Computed values

crystal & space group & functional & volume per atom [Å^3/atom] \\
\hline
Nd5Ga2 & C2/c, #15 & r2SCAN & 31.4 \\